hydroxylated monoclinic HfO2(-111) surface with 2.3 terminal and 2.3 bridging OH groups per nm², reaction Ru(tmm)(CO)3 → RuC7H6O3* (in which the surface's O-H bond parts; Ru(tmm)(CO)3 = tricarbonyl(trimethylenemethane)ruthenium) at a full inhibitor layer of (dimethylamino)trimethylsilane (bound by SiMe3(NMe2) + H* → SiC3H9* + C2H7N; 3.1 per nm²), less one molecule per cell,, surface cell area 1.31 nm², p = 10 Pa by transition-state theory on HSE06-D3(BJ)//r²SCAN+rVV10 (remark: not checked against measurements; the product can fall back, so it assumes a further step that takes 1 s; the reference layer relaxed to a lower form; with estimated vibrations) → log10 of the net turnover frequency in s⁻¹ at 150 °C, neglecting competing reactions -8.9, log10 of the net turnover frequency in s⁻¹ at 250 °C, neglecting competing reactions -10.1, log10 of the net turnover frequency in s⁻¹ at 350 °C, neglecting competing reactions -10.9
methyl-terminated amorphous SiO2 with residual OH (2.8 Si-CH3 and 1.4 OH per nm²), a model of SiOCH, reaction O-H* + Mn(EtCp)2 → O-Mn(EtCp)* + EtCpH (Mn(EtCp)2 = bis(ethylcyclopentadienyl)manganese), supercell area of 1.45 nm² by rev-vdW-DF2//r²SCAN+rVV10 (remark: not checked against measurements; one patch of a glass that a learned potential made; the slab may have a lower form) → desorption energy of the gaseous by-product 0.77 eV
clean ruthenium (0001) surface, reaction HfCp(NMe2)3 → Hf(C5H5)(NMe2)2* + NMe2* (HfCp(NMe2)3 = (cyclopentadienyl)tris(dimethylamido)hafnium) at a full inhibitor layer of butyltrihydroxysilane (bound by Si(nBu)(OH)3 → SiC4H11O3* + ½ H2; 5.1 per nm²), surface cell area 1.57 nm², p = 10 Pa by transition-state theory on rev-vdW-DF2//r²SCAN+rVV10 (remark: not checked against measurements; a surface atom is drawn up, over an unknown barrier; from a constrained structure, not a true saddle; with estimated vibrations) → log10 of the forward rate constant from the adsorbed state (s⁻¹) at 250 °C -47.3
TiN(100) (clean surface), reaction RuO4 → RuO4* (between the inhibitors) at a full inhibitor layer of 1-hexyne (bound by BuCCH → C6H9* + ½ H2; 5.6 per nm²), supercell area of 1.78 nm² by r²SCAN+rVV10 (remark: not checked against measurements; its electronic state is in doubt; the adsorbed precursor is ionized, so this holds only at about one per cell; the inhibitors move aside, over an unknown barrier; the top may be a constrained point on the way into the layer) → activation energy Ea referenced to the adsorbed state 0.13 eV
clean tungsten (110) surface, reaction MoF6 → MoF5* + F* at a full inhibitor layer of butanethiol (bound by BuSH → C4H9S* + ½ H2; 6.1 per nm²), surface cell area 1.48 nm², p = 10 Pa by transition-state theory on rev-vdW-DF2//r²SCAN+rVV10 (remark: not checked against measurements; each molecule is taken to wait as the bound ion; from a constrained structure, not a true saddle; other bonds change too; the inhibitors move aside, over an unknown barrier; the top may be a constrained point on the way into the layer; with estimated vibrations) → lg(k_rev/s⁻¹), T = 400 °C -2.8, log10 of the reaction probability at 400 °C -11.7
clean copper (111) surface, reaction C4H11O3Si* + H2 → Si(nBu)(OH)3 + H* at a full inhibitor layer of butyltrihydroxysilane (bound by Si(nBu)(OH)3 → SiC4H11O3* + ½ H2; 5.4 per nm²), supercell area of 1.48 nm² by rev-vdW-DF2//r²SCAN+rVV10 (remark: r2SCAN+rVV10 missed its lab check on layers' densities and losses; the reference surface relaxed to a lower form) → adsorbed-product state energy with respect to the isolated reactants 0.45 eV, energy of the separated products relative to the separated reactants, with surface annealing 1.17 eV